Calculations on a nanosheet of In₃GaS₄ (-1% biaxial strain in its plane) with HSE03 (remark: doubtful) yield an electron affinity (EA) of 4.09 eV.

Calculations on ScPb₂TaO₆ (Amm2, No. 38) with DFT (PBEsol) yield a lowest zone-centre optic mode frequency (negative when imaginary) of 44.55 cm⁻¹.